First-principles data

Formula	Symmetry	Case	Theory	Remark	Result
decomposition of surface-bound BNB to surface-bound BN and boron adatom on Ru(10-15)	-	-	rev-vdW-DF2	-	B-N bond length in the transition state (breaking bond) 2.10 Å; absolute value of the transition-state imaginary frequency, frozen slab 351 cm-1; Bader charge on the adsorbate in the transition state (net) -0.57 e; zero-point energy correction to the forward activation energy -0.05 eV
zircon-type HfSiO4	-	aluminum replacing silicon adjacent to the hydrogen interstitial, charge 0, C1 symmetry	DFT-r2SCAN	-	hydrogen–oxygen bond distance in the defect center 0.985 Å; d(H···O) from the defect H to the closest acceptor it faces 1.961 Å; total spin moment m_spin 0 Bohr magnetons
AlN (wurtzite), Sc content 16.7% of cation sites	-	(0001) film at -2% biaxial strain, one quasi-random Al40Sc8N48 cell	r2SCAN+rVV10	not checked against measurements	piezoelectrically stiffened longitudinal sound velocity along the c axis 10.35 km s⁻¹
amorphous SiO2 surface with 4.1 OH groups per nm²	-	band of the bend of OH bonded to Si (the higher in wavenumber of 2 such; one mode per cell) at the reacting site before the step O-H* + O-SiH3* → (O)2SiH2* + H2 (earlier: SiH3(NiPr2) binds at O-H and loses NiPr2 as HNiPr2), 1.5 nm² cell	DFT-PBEsol	not checked against measurements; one small patch, and a learned potential made the glass; rough, from few k-points	I_IR per cell (in-plane, x + y) 170 km/mol
gas-phase dissociative attachment (e + CH3CO → CH3⁻ + CO)	-	parent molecule: acetyl radical	ωB97M-V//ωB97X-D3(BJ)	not checked against measurements	thermochemical threshold at 0 K 0.40 eV
MgO	Fm-3m	PKA on the Mg sublattice, bonded to 6 O, 184-atom cell at 0 K, kicked about 3° off [111], 52° from pointing at a bonded neighbour, on a line that passes 0.2 Å from the O atom 3.6 Å ahead, one trajectory after a recoil of 67.5 eV	r2SCAN molecular dynamics	-	number of Mg lattice sites left unoccupied 0.00; number of O lattice sites left unoccupied 1; number of displaced atoms remaining (interstitial, off-site or antisite) 2; number of atoms relocated to another lattice site of their own species 1; distance between the initial and final positions of the primary knock-on atom (PKA) 0.0 Å
the second transition state in the aqueous oxidation of the Ge-Si bond of GeH2(SiH3)-SiH3 (a cluster model of SiGe) by H2O2	-	3 further explicit waters, etchant at 1 mol/L, multistep oxidation; at this point: Ge-O forms, Ge-Si breaks, O-O breaks and 2 H transfers	B3LYP-D4/C-PCM	-	r(Ge–Si_leaving) 2.578 Å; unsigned wavenumber of the imaginary mode 318 cm-1; Ge···O distance for the bond being formed 2.695 Å; entering group–reaction centre–leaving group angle 39 degrees
gas-phase dissociative electron attachment e⁻ + Rh(EtCp)(cod) → Rh(cod) + EtCp⁻	-	cod: 1,5-cyclooctadiene	r2SCAN-D4//ωB97X-D3(BJ)	not checked against measurements	thermochemical threshold at 0 K 2.30 eV
La2Au	Pnma	r2SCAN structure, axes b < a < c	LAK + Boltzmann transport with a constant mean free path	the same calculation in r2SCAN missed its lab check; a component's sign depends on the scattering that is assumed; so anisotropic that a polycrystal's value can lie far from the mean	weak-field ordinary Hall coefficient at 295 K with the magnetic field along the a axis 0.954 ×10⁻¹⁰ m³/C; ordinary Hall coefficient R_0 at 295 K in a weak field parallel to b (negative for electron-like carriers) 6.61 ×10⁻¹⁰ m³/C; R_H (ordinary, B → 0, B ∥ c, T = 295 K, negative if electron-like) -0.377 ×10⁻¹⁰ m³/C; orientationally averaged weak-field ordinary Hall coefficient at 295 K 2.40 ×10⁻¹⁰ m³/C
C	Fd-3m	coherent twin interface on the (111) plane, under 2% tensile biaxial strain in the plane, repeated every 35 Å	DFT-r2SCAN	not checked against measurements	calculated bandgap of the fault-free crystal 4.250 eV
bond scission in a free MoF5(NH2) molecule to form MoF5 and NH2	-	-	ωB97M-V//ωB97X-D3(BJ)	not checked against measurements	energy required to break the bond at T = 0 K 2.01 eV
β-Si3N4(0001) termination carrying 6.0 NH2 + 6.0 NH per nm²	-	Cl atom (in Cl5Si2; bonded to Si; one of 5 alike) of the adsorbed product of the step N-H* + Si2Cl6 → N-Si(SiCl3)Cl2* + HCl (SiCl3 = trichlorosilyl), coverage 0.67 per nm²	r2SCAN+rVV10	the product may have lower forms	length of the Cl–Si bond 2.04 Å; perpendicular height above the outermost heavy atom of the adsorbate-free substrate 5.0 Å